DFT results

GGA-PBE run on HfSnO4 (R-3m) finished: calculated E_g^dir = 2.743 eV
HSE03 run on Na2CuInP2 (P-4m2) finished: calculated E_g^dir = 0.589 eV
vdW-DF-cx run on CdSnO2 (P2_1/m), at 3 GPa finished: calculated E_g^dir = 1.001 eV
HSE06@PBE run on MgCdSSe (R3m), +2.25% axial strain in the [11-20] direction finished: calculated E_g^dir = 2.525 eV